First-principles data

NH4CuSO3 (R-3, #148), element: O, hole: whole by DFT (r2SCAN) -> E(first peak) − E(first inflection) 1.8 eV